DFT results

We ran PBEsol on L10 NiFe (P4/mmm, tetragonal) (remark: doubtful: the cell and its end members may not have kept one structure) and found that its enthalpy of mixing ΔH_mix with respect to pure Fm3̄m nickel and Fm3̄m iron is -85.29 meV atom⁻¹.